the reaction CH3CHCHC* → CH2CHCHC* + H* on W(110) | rev-vdW-DF2 (remark: this method missed its lab check) | activation barrier relative to the adsorbed reactant 0.48 eV